Simulation summary

ZnCdTe2 [R3m], Sb substituting for Zn, 1 in 7 by DFT-r2SCAN => substitution energy E_sub 2.46 eV
TiCrAgS₄ [P2/m], Cd_Ag center (site 1 of 2), substituted fraction x = 1/4 by DFT-HSE06 => computed widest gap in the density of states around E_F 0.261 eV, computed gap between the highest occupied and lowest unoccupied levels 0.000 eV, total spin moment per cell 13 μB, maximum site-projected spin moment 2.942 μB
Bi₄SnLa₈Te₃ [R3̄m], Sb_Bi center (site 1 of 2), substituted fraction x = 1/8 by r2SCAN+SOC => DOS within ~0.4 eV of E_F 0.344 states/eV per atom
AgNa₂AsS₄ [I4̄] by DFT-HSE06 => computed electronic band gap 2.39 eV
Ru₂Ni₂VSi₃ [P4̄m2] by DFT-r2SCAN (remark: doubtful: it includes the strain energy of another functional's geometry) => excess enthalpy over a mechanical mixture of P4/mmm VRu₄Si₃ and P4/mmm VNi₄Si₃ 70.87 meV per atom
AlIn₅P₄Sb₂ [P1], Sn_In center (site 1 of 5), substituted fraction x = 1/20 by r2SCAN+D3(BJ)-ATM (remark: doubtful) => substitution energy E_sub 0.90 eV
Sc₂Te₃ [P2₁/m] by DFT-PBEsol => formation energy per atom -1.22 eV per atom
SnSSe [Pmc21] by TASK => onset energy of strong light absorption (abs. coeff. 10/μm) 2.798 eV, reflectance (589 nm) 24.19 %, 589 nm refractive index 2.935, absorption index k at 589 nm 0.040, 193 nm refractive index 2.908, absorption index k at 193 nm 2.065
TlPO₃ [P2₁/c], (001) facet, 18.1 Å thick by DFT-r2SCAN => specific surface energy 0.17 J m⁻²
LaYGa2 [P4/mmm], Hg substituting for Ga, 1 in 16 by r2SCAN+SOC => DOS within ~0.4 eV of E_F 0.541 states/eV per atom
ZnRu₅Nb₄ [P4/mmm] by DFT-HSE06 (remark: doubtful: it includes the strain energy of another functional's geometry) => formation energy per atom -0.41 eV per atom
TiSiGe [Pm] by rSCAN (remark: doubtful: it includes the strain energy of another functional's geometry) => excess enthalpy over a mechanical mixture of Cmcm TiSi₂ and Cmcm TiGe₂ 23.33 meV per atom
Fe4CoAl [P4/mmm], (101) surface, 10.7 Å film by DFT-PBEsol => specific surface energy 2.66 J m⁻²
IrB2 [Pmmn] by DFT-r2SCAN => DOS within ~0.4 eV of E_F 0.263 states/eV per atom
Hf₅Te₄ [I4/m], Cl_Te center, substituted fraction x = 1/12 by r2SCAN+D3(BJ)-ATM => DOS within ~0.4 eV of E_F 0.509 states/eV per atom
PbBi3Fe3TiO12 [P1] by vdW-DF-C09 (remark: not the ground state) => maximum site-projected spin moment 3.974 μB